According to PBEsol on HSE06 geometries, Cr on Hf's site in monoclinic HfO2 (P21/c) (charge -1, spin 3/2, about C1 symmetry, nucleus: O with 3 Hf at 2.07 to 2.12 Å, 2.75 Å from the atom with the most spin) has an isotropic ¹⁷O hyperfine coupling a of -3.71 MHz, an axial ¹⁷O hyperfine coupling b (A∥ = a + 2b) of -1.15 MHz, a quadrupole coupling eQVzz/h of ¹⁷O of 1.83 MHz and a net spin on the atom (in its Voronoi cell) of 0.020 electrons.
According to DD-PBE0 on HSE06 geometries, the N-N pair (N_O–N_O) in α-quartz silica (charge -1, spin 1/2, about C1 symmetry, nucleus: O with 2 Si at 1.59 to 1.65 Å, 2.73 Å from the atom with the most spin) (remark: HSE06, which gave the structure, may spread the hole too far) has an isotropic ¹⁷O hyperfine coupling a of 2.74 MHz, an axial ¹⁷O hyperfine coupling b (A∥ = a + 2b) of -1.03 MHz, a quadrupole coupling eQVzz/h of ¹⁷O of -5.10 MHz and a net spin on the atom (in its Voronoi cell) of 0.002 electrons.
According to r2SCAN on HSE06 geometries, the C-vacancy pair (C_Al–V_Al) in alpha-alumina (R-3c) (charge 0, spin 1, about C1 symmetry, nucleus: O with 4 Al at 1.85 to 2.07 Å, 2.45 Å from the atom with the most spin) (remark: the ground state is unsure; in a test radical the isotropic part was over 25% off the all-electron value) has an isotropic ¹⁷O hyperfine coupling a of -12.2 MHz and an axial ¹⁷O hyperfine coupling b (A∥ = a + 2b) of -12.6 MHz.
According to r2SCAN on HSE06 geometries, an oxygen–zinc divacancy (V_O–V_Zn) in B4 zinc oxide (charge +2, spin 1, about Cs symmetry, nucleus: O with 4 Zn at 1.95 to 1.98 Å, 3.04 Å from the atom with the most spin, mean of 2 alike, the higher in isotropic coupling's size of 2 such) (remark: in a test radical the isotropic part was over 25% off the all-electron value) has an isotropic ¹⁷O hyperfine coupling a of -2.57 MHz and an axial ¹⁷O hyperfine coupling b (A∥ = a + 2b) of -3.84 MHz.